Calculated properties

P_Si (site 3 of 9) in ordered Ge₀.₅Si₄.₅C [No. 6] (site fraction 1/18) was studied in DFT (PBEsol), where its cell parameter a equals 6.209 Å, its lattice parameter b equals 3.660 Å, its c-axis lattice parameter equals 8.723 Å, its average nearest-neighbor distance at the 2-coordinate dopant site equals 2.092 Å and its change in average atomic volume equals 1.422 %.
As substituting for S (next to 2 Hf and 1 Ti) in HfTi2ZrS8 [P2/m] (6.25% As) was studied in PBE+D3(BJ), where its cell parameter a equals 6.047 Å, its lattice parameter b equals 3.491 Å, its c-axis lattice parameter equals 11.19 Å, its average nearest-neighbor distance at the 3-coordinate dopant site equals 2.651 Å and its change in average atomic volume equals -1.095 %.
Mg_Cd in Ag₅CdSn₂ [No. 25] (site fraction 1/4) was studied in DFT (PBEsol), where its cell parameter a equals 4.748 Å, its lattice parameter b equals 6.033 Å, its c-axis lattice parameter equals 5.219 Å, its average nearest-neighbor distance at the 12-coordinate dopant site equals 2.989 Å and its change in average atomic volume equals -0.441 %.
Within DFT (PBEsol), WMo2 [Fmmm] is found to have a cell parameter a of 3.139 Å, a lattice parameter b of 4.448 Å, a c-axis lattice parameter of 13.30 Å, a density ρ of 13.44 g cm⁻³, a mean NN distance of 2.713 Å and a separation of the closest pair of atoms of 2.709 Å.